1. A15 Nb₃Al, rhenium replacing aluminum, 1 in every 8 substituted: r2SCAN lattice constant a 5.180 Å, mean distance from the doped site to its 12 nearest neighbours 2.881 Å, change in volume per atom -0.163 %
2. SrInClBr2 in P21/m: r2SCAN+SOC mean electron effective mass 0.99 electron masses
3. (001) TiNb₂Ge₆ surface in No. 21, t_film = 6.8 Å: MACE-MPA-0 (machine-learned potential) surface energy 1.56 J/m²
4. MoTe₂, 2D slab: HSE06 ionization potential 5.27 eV
5. Ba3Sc2Bi4 in C2/m, (010) surface, 9.9 Å film: HSE06 electron affinity 2.94 eV
6. Mg3HfZr2Ni3 in Amm2: PBEsol volume 16.7 Å³ per atom
7. HfZrCS in P63mc, Cl substituting for S, 1 in 8: r2SCAN lattice constant a 3.403 Å, lattice constant c 12.16 Å, mean distance from the doped site to its 6 nearest neighbours 2.740 Å, change in volume per atom 0.361 %
8. Ga2Al5As7 in R3m, neutral As vacancy (site 2 of 7), 42-atom cell: HSE06 calculated widest gap near the Fermi level 0.737 eV, calculated gap between filled and empty levels 0.000 eV
9. (110) BaPdIn surface in No. 12, t_film = 8.8 Å: PBEsol work function 3.53 eV
10. Sn3Si2 in R3m: r2SCAN density 4.771 g/cm³, mean distance to the nearest neighbour 2.574 Å, lattice constant a 4.331 Å, lattice constant c 52.99 Å, mean distance from Si to its 4 nearest neighbours 2.595 Å
11. MoP in P3m1, Cu substituting for Mo, 1 in 18: PBEsol density of states within about 0.4 eV of the Fermi level 0.382 states/eV per atom
12. In₃BiTe₄ in No. 139, neutral bismuth-on-tellurium antisite defect (next to 1 Bi and 5 In), calculated in a cell of 32 atoms: r2SCAN+SOC density of states within about 0.4 eV of the Fermi level 0.430 states/eV per atom
13. Hf₂Ru₆C in No. 225, neutral vacant hafnium site, relative to the pure elements, supercell of 36 atoms: r2SCAN+SOC formation energy 5.98 eV
14. TlCO2H, (001) film, about 9 Å thick, with S for the outermost O: HISS ionization potential 6.86 eV
15. CsKMg₂Sb₂ in No. 99, neutral cesium interstitial, calculated in a cell of 24 atoms: r2SCAN largest shift of a host atom 0.560 Å
16. (010) HfPtSi surface in No. 11, t_film = 7.8 Å: TM work function 4.54 eV